{"formula": "MnSbSe3", "sg": "Pnma, no. 62", "xc": "r2SCAN+rVV10", "E_f [eV atom⁻¹]": -0.53}
{"formula": "Na4Rh3TcS8", "sg": "R-3m, no. 166", "xc": "DFT (r2SCAN)", "E_f [eV atom⁻¹]": -0.89}
{"formula": "AgTeI3", "sg": "P1, no. 1", "xc": "r2SCAN+rVV10", "E_f [eV atom⁻¹]": -0.12}
{"formula": "C8H9BrOS", "sg": "P-1, no. 2", "xc": "r2SCAN+rVV10", "E_f [eV atom⁻¹]": -0.07}
{"formula": "C4H14F5N2Sc", "sg": "Ibam, no. 72", "xc": "r2SCAN+rVV10", "E_f [eV atom⁻¹]": -1.14}
{"formula": "HfTi2N", "sg": "Cmmm", "xc": "DFT (r2SCAN)", "E_f [eV atom⁻¹]": -1.12}
{"formula": "K3NpBr6", "sg": "P2_1/c, no. 14", "xc": "r2SCAN+U", "E_f [eV atom⁻¹]": -1.99}
{"formula": "C15H18BrNO4S", "sg": "P2_1, no. 4", "xc": "r2SCAN+rVV10", "E_f [eV atom⁻¹]": -0.27}